compound & symmetry & case & method & theoretical surface bandgap E$_g$ [eV] \\
\hline
ScV$_3$O$_9$ (10-1) & C2/c & a half layer of O termination above VO, O and O & r2SCAN meta-GGA & 1.90 \\
Ca$_2$MgCrN$_4$ (110) & Pmn2$_1$ & Mg termination above CaN & r2SCAN meta-GGA & 1.53 \\
CsSb(PO$_4$)$_2$ (0001) & P-3 & a half layer of Cs termination above O & r2SCAN meta-GGA & 4.10 \\
La$_3$SbN$_2$ (011) & Pmmn & Sb termination above 2 La & r2SCAN meta-GGA & 0.03 \\
κ-aluminum trifluoride (110) & - & 2 F (out of 3 F) termination above F (out of 3 F) and Al$_2$F$_2$ & r2SCAN meta-GGA & 4.43 \\
C$_{22}$H$_{20}$CuN$_4$O$_6$ (110) & P-1 & H (out of C$_2$H) termination above 2 H (out of C$_2$H$_3$), C (out of CH$_2$), H (out of OH$_2$), OH (out of OH$_2$), C, C, H, O, 2 H (out of CH$_2$), C$_2$H (out of C$_2$H$_3$), C$_2$H, 2 C (out of C$_2$H) and CN & r2SCAN+rVV10 & 1.75 \\
layered LiRhO$_2$ (10-17) & R-3m & a half layer of Li termination above O & r2SCAN meta-GGA & 1.07 \\
Sr$_3$Al$_2$P$_4$ (110) & C2/c & AlP termination above Sr & r2SCAN meta-GGA & 1.63 \\
Ba$_2$NH (barium hydride nitride) & R-3m & (10-11) surface plane, a half layer of H termination above Ba & r2SCAN meta-GGA & 0.64 \\
Sr$_2$FeNbO$_6$ (strontium iron niobate) & Fm-3m & (111) surface plane, a half layer of Fe termination above SrO$_3$ & r2SCAN+U & 1.34 \\
Rb$_2$NaCoF$_6$ (110) & Immm & a half layer of Rb termination above F & r2SCAN+U & 2.48 \\
ZnInPS & R3m & (11-20) surface, ending in ZnInPS over ZnInPS & r2SCAN meta-GGA & 1.24 \\